Calculated properties

* interstitial B at the coincidence interface of Al3Sc(111) with N-terminated WC-type TaN(0001), most stable interstitial site, one solute atom per 0.87 nm², matched at 1:4 surface cells, rotated by 0°, TaN strained by -1.6% and -1.6%: DFT (r2SCAN) (remark: not checked against measurements; an idealized interface, with no sites tried inside the TaN) segregation energy relative to an interstitial site in bulk Al3Sc (negative = favourable) -0.02 eV